Formula & Space group & Case & Theory & Remark & Result \\
\hline
RbNiBr$_3$ (11$\bar{2}$0) surface & P6$_3$/mmc, hexagonal & 10.9 Å thick & HSEsol & not the ground state & maximum spin magnetic moment on a single atom 1.631 μB \\
Y$_2$PtSi (001) surface & P2$_1$/m, monoclinic & 14.6 Å thick & HSEsol+SOC & - & DOS within ~0.2 eV of E$_F$ 0.239 states/eV per atom \\
Zr2WTi2C5 & R3m & - & r2SCAN meta-GGA & - & DOS within ~0.4 eV of E$_F$ 0.235 states/eV per atom \\
Cd$_2$Zn$_4$STe$_2$Se$_3$ & Cm, monoclinic & - & GLLB-SC & - & calculated E$_g$ 1.6 eV \\